Calculated properties

Within r2SCAN+rVV10, the reaction [C6H6N]* + MoO2Cl2 → Cl* + [C6H6N]MoO2Cl at a full inhibitor layer of aniline (bound by aniline + OH* → C6H6N* + H2O; 3.4 per nm²), less one molecule per cell, on a-SiO2 with an OH site density of 4.1 sites/nm² (in-plane cell area 1.45 nm²) (remark: one patch of a glass that a learned potential made; the slab has a lower form) is found to have a Bader charge of the reacting Si atom at the transition state of 3.27 e, a Bader charge of the reacting N atom at the transition state of -1.21 e, a Bader charge of the reacting Mo atom at the transition state of 2.47 e and a Bader charge of the reacting Cl atom at the transition state of -0.77 e.